According to r2SCAN+rVV10, LaAuS (C2/m) (remark: the magnetic order is undecided) has a largest atomic moment of 0.07 μB, a magnetisation of 0.01 T and a size of the spin polarisation at Fermi level of 3 %.
According to hybrid DFT (HSE06), BaMn3S4 (P3121, trigonal) (remark: the magnetic order is undecided) has a largest atomic moment of 4.31 μB, a magnetisation of 0.10 T and a lead of parallel spins over the best other order of -93 meV per magnetic atom.
At the DFT (r2SCAN) level, CoGaAl (P2/m, monoclinic) (remark: the magnetic order is undecided) shows a largest atomic moment of 0.45 μB, a magnetisation of 0.00 T, a size of the spin polarisation at Fermi level of 0.00 % and a lead of parallel spins over the best other order of -2 meV per magnetic atom.
Measurements on Co2Mn0.5Ti0.5Ge (alloy, Fm-3m) find a saturation moment per atom of 0.85 μB (low temperature compared to Tc, SQUID magnetometry). According to DFT (r2SCAN), TiMnCo4Ge2 (Amm2) has a largest atomic moment of 3.39 μB, a magnetisation of 0.85 T, a size of the spin polarisation at Fermi level of 100 % and a lead of parallel spins over the best other order of 87 meV per magnetic atom.
According to r2SCAN+rVV10, Ag2MnSnTe4 (I-42m) has a largest atomic moment of 4.35 μB, a magnetisation of 0.00 T and a lead of parallel spins over the best other order of -15 meV per magnetic atom.
At the r2SCAN+rVV10 level, Ni2HfZrS6 (P3m1, trigonal) shows a largest atomic moment of 1.18 μB, a magnetisation of 0.00 T and a size of the spin polarisation at Fermi level of 1 %.
According to r2SCAN+rVV10, BiRhRuO6 (P1, triclinic) has a largest atomic moment of 1.28 μB, a magnetisation of 0.08 T and a size of the spin polarisation at Fermi level of 31 %.
According to r2SCAN+U+rVV10, MnCrF7 (C2221, orthorhombic) has a largest atomic moment of 2.39 μB, a magnetisation of 0.00 T and a lead of parallel spins over the best other order of -7 meV per magnetic atom.